Simulation summary

Calculations on GeSc₂Se₆Si [R3, #146] ((0001) plane strained biaxially by -3%) with MACE-MPA-0+D3(BJ) (machine-learned potential) yield a mean atomic volume of 22.6 A^3/atom.
With HSE06, we obtain for Ga2Al3P2Sb3 [R3m] (at 1.5 GPa) a mean atomic volume of 24.9 A^3/atom.
With rMS-RPBEl, we obtain for AuPd₂Zn [P4/mmm, #123] a mean atomic volume of 15.1 A^3/atom.
With r2SCAN, we obtain for CaSbSc [P4/nmm, #129] a mean atomic volume of 27.2 A^3/atom.
With PET-OMat-S (machine-learned potential), we obtain for YScZn2 [Fm-3m] a mean atomic volume of 21.0 A^3/atom.
With vdW-DF2, we obtain for AuCl₄Li₃ [R3m, #160] a mean atomic volume of 22.6 A^3/atom.
Calculations on Ti2HfSn [Cmcm] with optPBE-vdW yield a mean atomic volume of 19.3 A^3/atom.
With SevenNet-0 (machine-learned potential), we obtain for Hf6PtAl2 [P-62m] (-2% biaxial strain in the (11-20) plane) a mean atomic volume of 20.2 A^3/atom.
With PBEsol, we obtain for Ba₂La₄O₇S [R3m, #160] ((0001) plane strained biaxially by +3%) a mean atomic volume of 21.8 A^3/atom.
With PET-OMat-S (machine-learned potential), we obtain for LaPdCu2 [R3m] a mean atomic volume of 19.6 A^3/atom.
With HISS, we obtain for Hf₂Nb₂Zn [I4/mmm, #139] a mean atomic volume of 19.1 A^3/atom.
Calculations on BiCl₆Li₂Na [R3, #146] with AM05 yield a mean atomic volume of 24.0 A^3/atom.
With r2SCAN, we obtain for BiPt₄Sb₃Sc₄ [P-43m, #215] a mean atomic volume of 21.7 A^3/atom.
Calculations on MoNiAl2 [Fm-3m] with LDA yield a mean atomic volume of 12.8 A^3/atom.
With PET-OMat-S (machine-learned potential), we obtain for calcium pyrovanadate [P-1, #2] (uniaxially strained by -1.5% along [010]) a mean atomic volume of 13.7 A^3/atom.
Calculations on Cu₃Ta [Fm-3m, #225] with LDA yield a mean atomic volume of 12.5 A^3/atom.